- clean (110) facet of W, Mo(C6H6)2 adsorbed on a full inhibitor layer of butanethiol (bound by BuSH → C4H9* + S* + ½ H2; 2.7 per nm²), less one molecule per cell,, 1.48 nm² supercell, gas pressure 10 Pa: transition-state theory on r2SCAN+rVV10 (remark: not checked against measurements; a structure isn't fully relaxed; the inhibitors move aside, over an unknown barrier; with estimated vibrations) log₁₀ of the equilibrium fractional surface coverage of the undissociated molecule at 250 °C, reactions excluded 0.0
- amorphous SiO2 with 4.1 OH/nm², bis(2,4-dimethylpentadienyl)ruthenium adsorbed on a full inhibitor layer of acetic acid (bound by AcOH + OH* → C2H3O2* + H2O; 3.4 per nm²), less one molecule per cell,, 1.45 nm² supercell, gas pressure 10 Pa: transition-state theory on rev-vdW-DF2//r2SCAN+rVV10 (remark: not checked against measurements; one patch of a glass that a learned potential made; the slab has a lower form; with estimated vibrations) log₁₀ of the equilibrium fractional surface coverage of the undissociated molecule at 250 °C, reactions excluded -9.0